DFT results

When a neutral N interstitial in monoclinic V6C5 (C2/m) (33-atom cell, V-rich) is calculated with r²SCAN, the ΔE_f is -0.28 eV.
We ran PET-OMAD-S (machine-learned potential) on a neutral Ca-on-Pd antisite (next to 8 Ca and 6 Pd) in Ca5Pd4Au (P4/mmm) (40-atom cell, from the pure elements) and found that its ΔE_f is 1.87 eV.
We ran r²SCAN on a neutral Si vacancy defect in TaSi₂C₃ (No. 119) (supercell size: 30 atoms, reference: pure elements) and found that its ΔE_f is 3.00 eV.
When neutral Te on the Sn site in Tl₂MnSnTe₄ (No. 121) (supercell size: 32 atoms, reference: pure elements) is calculated with GGA-PBEsol (remark: not the ground state), the ΔE_f is 1.33 eV.